According to PBEsol, Al-doped rutile TiO2 with 2 Al replacing Ti and 1 O vacancy per 8 formula units (lowest-energy configuration found, (110) film strained 50% of the way to the MoO2 lattice, space group Cm, ideal rutile axes with a ≤ b) (remark: not checked against measurements; the cell is polar, so this may be a frozen ferroelectric's response; undoped rutile TiO2 comes out much too soft; includes local shifts around the defects) has an ionic polarization from formal charges of 10.7 μC/cm².
According to r²SCAN+rVV10, Sr-site-substituted SrTiO3 in the perovskite structure (3 Ba per 4 f.u.) (lowest arrangement found, (001) film clamped to the lattice of LaNiO3, space group P4mm, pseudocubic axes a ≤ b) (remark: not checked against measurements; for one orientation of the dopants; the cell is polar, so this may be a frozen ferroelectric's response; omits the quantum motion that keeps real SrTiO3 non-polar; includes local shifts around the defects) has an ionic polarization from formal charges of 43.5 μC/cm².
According to PBEsol, Ti-site-substituted SrTiO3 in the perovskite structure (2 Zr per 8 f.u.) (Cc structure, single quasi-random supercell, no applied stress, pseudo-cubic axes a, b, c from shortest to longest) (remark: not checked against measurements; the cell is polar, so this may be a frozen ferroelectric's response; omits the quantum motion that keeps real SrTiO3 non-polar; includes local shifts around the defects) has an ionic polarization from formal charges of 17.3 μC/cm².
At the LDA level, a periodic (001) heterostructure of alternating SrTiO3 and CaTiO3 perovskite layers (1 and 1 cation planes in turn, stress-free, space group Pmc21, pseudocubic axes a ≤ b) (remark: not checked against measurements; the cell is polar, so this may be a frozen ferroelectric's response; omits the quantum motion that keeps real SrTiO3 non-polar) shows an ionic polarization from formal charges of 12.7 μC/cm².